Mo4Fe3Si5 (Amm2), (100) surface / r2SCAN / surface energy 1.92 J/m²
(105) intermetallic Co2Be surface (I4/mmm) / r2SCAN / surface energy 2.72 J/m²
Cd3NiCr8S16 (Cc), (001) surface / r2SCAN (remark: may be polar) / surface energy 0.98 J/m²
LaGaTcO5 (lanthanum gallium technetium oxide) (Pbam), (100)-oriented surface / r2SCAN / surface energy 1.25 J/m²
(111) intermetallic TiCo2Be surface (Fm-3m), nonmagnetic calculation / r2SCAN / surface energy 3.28 J/m²
(211) intermetallic Ti7Mn8Sn5 surface (P4/m) / r2SCAN / surface energy 1.42 J/m²
FeCoAl2 (Imma), (114) surface / r2SCAN / surface energy 2.05 J/m²
Ca2CuNiN2 (calcium copper nickel nitride) (P4_2/mnm), (111)-oriented surface / PBEsol / surface energy 1.30 J/m²
Sr7Al6ZrO18 (strontium aluminum zirconium oxide) (R-3), (14-50)-oriented surface / r2SCAN / surface energy 1.30 J/m²
(012) perovskite calcium manganite surface (Pnma) / r²SCAN+U / surface energy 1.62 J/m²
NiZnP2 (nickel zinc phosphide) (Cmcm), (001)-oriented surface, nonmagnetic calculation / r2SCAN / surface energy 0.69 J/m²
4H-Ge (P63/mmc), (20-23) surface / r2SCAN / surface energy 1.10 J/m² [measured: Ge (Fd-3m): surface energy 1.06 J/m² ({111} implied)]
(21-31) NiAs-type RhBi surface / r2SCAN / surface energy 0.95 J/m²
CrAs (P63/mmc), (20-21) surface / r2SCAN / surface energy 1.48 J/m²
(01-12) Li2Hf2RhPtAlSn surface (R3m) / r2SCAN (remark: may be polar) / surface energy 1.72 J/m²
LiBe4P3 (Cmcm), (041) surface / r2SCAN / surface energy 0.54 J/m²
Th4ScCoPd14 (C2/m), (100) surface / r2SCAN / surface energy 1.48 J/m²
(01-12) Zn2SnSb2Te surface (P3m1) / r²SCAN+rVV10 / surface energy 0.55 J/m²
(001) LiAgSn2F10·2H2O surface (P1) / r2SCAN / surface energy 0.11 J/m²
Ni3AlH (nickel aluminum hydride) (Pm-3m), (100)-oriented surface, nonmagnetic calculation / r2SCAN / surface energy 2.28 J/m²
(01-11) intermetallic Co2Pd surface (P-3m1) / r2SCAN / surface energy 1.62 J/m²
(10-11) Ge2TcO6 surface (P-31m) / r2SCAN (remark: may be polar) / surface energy 1.77 J/m²
Ta3W (Immm), (114) surface / r2SCAN / surface energy 3.14 J/m²
MnIrSi (manganese iridium silicide) (Pnma), (111)-oriented surface / r2SCAN / surface energy 2.02 J/m²